Computed values

Crystal & Case & Functional & Remark & Result \\
\hline
Si(001)-(2×1):H surface with SB steps of the rebonded type, bare only at the reaction site & reaction B2H6(g) → BH3* + BH3(g) (dissociative adsorption) at two neighbouring rebonded atoms at a step's foot (bare Si and bare Si), 4.73 nm² cell & r2SCAN+rVV10 & - & zero-point correction to the adsorption energy before reaction 0.01 eV \\
a-SiO$_{2}$ surface with an areal OH density of 4.1 × 10¹⁴ cm⁻² & reaction O-H* + Zr(NMe2)4 → O-Zr(NMe2)3* + HNMe2 (first ligand exchange), 1.45 nm² cell & r2SCAN+rVV10 & one patch of a glass that a learned potential made & zero-point correction to the adsorption energy before reaction 0.01 eV \\
3C-SiC(001) 2×1 covered by H & reaction Cl(g) + H* → HCl(g) (abstraction by a radical) at a surface Si atom, 1.52 nm² cell & r2SCAN+rVV10 & an electron probably moves on adsorption; the surface has already gained unpaired spins & zero-point correction to the adsorption energy before reaction 0.03 eV \\
(01-12) facet of InF$_{3}$ & ligand transfer F* + TiCl4 → Cl* + TiFCl3, which hands Cl to a top In atom (originally bonded to 6 F; already with 1 Cl in place of as many F), 1.17 nm² cell & r2SCAN+rVV10 & - & zero-point correction to the adsorption energy before reaction 0.05 eV; zero-point correction to the reaction energy (from the separated reactants to the separated products) 0.00 eV \\
monoclinic ZrO$_{2}$(-111) bearing 4.5 bridging OH per nm² (hydroxylated) & reaction O-H* + Zr(OMe)4 → O-Zr(OMe)3* + MeOH (first ligand exchange), 1.33 nm² cell & r2SCAN+rVV10 & includes a rearrangement of the surface & zero-point correction to the adsorption energy before reaction 0.01 eV \\
clean (110) surface of InP & reaction GaCl3(g) → GaCl2* + Cl* (dissociative adsorption; GaCl2 goes to the P atom and Cl to the In atom) at two top atoms that face each other across a trough (bare In and bare P), 1.47 nm² cell & r2SCAN+rVV10 & - & zero-point correction to the adsorption energy before reaction 0.03 eV \\
MgO(100) at zero adsorbate coverage & ligand transfer O* + COF2 → O-COF* + F*, which hands F to a top Mg atom (originally bonded to 5 O), 1.41 nm² cell & r2SCAN+rVV10 & - & zero-point correction to the adsorption energy before reaction 0.03 eV; zero-point correction to the reaction energy (from the separated reactants to the product) 0.03 eV \\
uncovered (0001) surface of beta-phase Si$_{3}$N$_{4}$ & etch step SF6(g) → F (on 1 Si) + SF5 (on 1 N and 1 Si) (SF6 breaking its S-F bond), 1.50 nm² cell & r2SCAN+rVV10 & the surface is metastable, as it has a lower form & zero-point correction to the adsorption energy before reaction 0.01 eV; zero-point correction to the reaction energy (from the separated reactants to the product) 0.02 eV \\
clean (110) surface of InAs & reaction In(CH3)3(g) → In(CH3)2* + CH3* (dissociative adsorption; In(CH3)2 goes to the As atom and CH3 to the In atom) at two bonded surface atoms (bare In and bare As), 1.57 nm² cell & r2SCAN+rVV10 & - & zero-point correction to the adsorption energy before reaction 0.04 eV; zero-point correction to the reaction energy (from the separated reactants to the product) 0.05 eV \\
a-Si$_{2}$N$_{2}$O with coverages of 1.7 nm⁻² for NH$_{2}$, 3.4 nm⁻² for OH and 3.4 nm⁻² for NH & etch step (*N)(*O)2Si(NH2) + HCl(g) → (*N)(*O)SiCl(NH2) + *OH (HCl breaking the Si-O back bond), at the Si that starts bonded to O at 1.63, O at 1.64, N at 1.71 and N at 1.72 Å, whose 1.63 Å bond breaks, 1.18 nm² cell & r2SCAN+rVV10 & a proton is already shared or passed in the adsorbed state; one patch of a glass that a learned potential made; one site of one small amorphous model; the surface is metastable, as it has a lower form & zero-point correction to the adsorption energy before reaction 0.13 eV \\